When Nd(HF)(BF4)2F (space group P2_1/m) is calculated with DFT-r2SCAN, the energy of formation is -3.3 eV/atom.